DFT results

With r2SCAN+U, we obtain for PuBO3 (space group P2_1/m) an average Bader charge of Pu of 2.23 e, an average Bader charge of B of 2.40 e and an average Bader charge of O of -1.54 e. Calculations on NaYPd6O8 (space group Pm-3) with r2SCAN yield a volume-normalized absorption cross section of a small nanosphere in water (400–700 nm) of 17 μm²/μm³ and a volume-normalized absorption cross section of a small nanosphere in water (700–1350 nm) of 5.0 μm²/μm³. Calculations on Pt19Ge12 (space group C2) with r2SCAN yield a bulk resistivity times mean free path along the axis where the product is largest of 41.3 ×10⁻¹⁶ Ω m². Calculations on MgRhGa2 (space group P21/c) with r2SCAN yield a reflectance (λ = 450 nm) of 51 %, a reflectance (λ = 550 nm) of 52 %, a reflectance (λ = 633 nm) of 52 % and a reflectance (λ = 650 nm) of 52 %. Calculations on ZrNiAl2 (space group Pnma) with r2SCAN yield a number of 4d electrons per zirconium atom in filled states of 3.1, a barycentre of the filled part of the Zr 4d band referenced to the Fermi energy of -2.16 eV, a number of 3d electrons per nickel atom in filled states of 8.9, a barycentre of the filled part of the Ni 3d band referenced to the Fermi energy of -2.45 eV, a number of 3p electrons per aluminum atom in filled states of 2.4 and a barycentre of the filled part of the Al 3p band referenced to the Fermi energy of -3.34 eV. With r2SCAN, we obtain for Y2InSn (space group P21/m) a number of 4d electrons per yttrium atom in filled states of 2.0, a barycentre of the filled part of the Y 4d band referenced to the Fermi energy of -1.65 eV, a number of 5s electrons per indium atom in filled states of 1.2, a barycentre of the filled part of the In 5s band referenced to the Fermi energy of -5.64 eV, a number of 5p electrons per indium atom in filled states of 2.4 and a barycentre of the filled part of the In 5p band referenced to the Fermi energy of -2.01 eV. With r2SCAN, we obtain for MgAuZn (space group I4mm) a magnitude of the Zn quadrupole coupling constant of 6.90 MHz and a highest pure quadrupole resonance frequency of zinc of 2.07 MHz. With r2SCAN+rVV10, we obtain for CsAu2AsS4 (space group I222) a magnitude of the As quadrupole coupling constant of 3.98 MHz, a highest pure quadrupole resonance frequency of arsenic of 2.13 MHz, a sulfur electric field gradient (Vzz) of 19.7 ×10²¹ V/m², an asymmetry parameter of the electric field gradient at S of 0.84, a magnitude of the S quadrupole coupling constant of 33.1 MHz and a highest pure quadrupole resonance frequency of sulfur of 18.4 MHz.